r2SCAN run on Mo6RhPb (Pm-3) finished: density of states within about 0.4 eV of the Fermi level = 0.814 states/eV per atom, energy of mixing from Mo3Rh and Mo3Pb in the Pm-3n structure = 19.75 meV/atom